First-principles data

SiO2 (silicon dioxide) (No. 5); GGA-PBE; closest interatomic contact involving silicon 1.617 angstrom